Computed values

Crystal	System	Functional	Remark	Average binding energy per atom of the supported cluster, free-atom reference (positive = bound) [eV]
W_2/CH3–Si(111) (one CH3 on each top-layer Si atom)	best structure from the search, no reaction with the substrate	HSE06+D3(BJ)//r²SCAN+rVV10	the same calculation in r2SCAN+rVV10 missed its lab check	2.08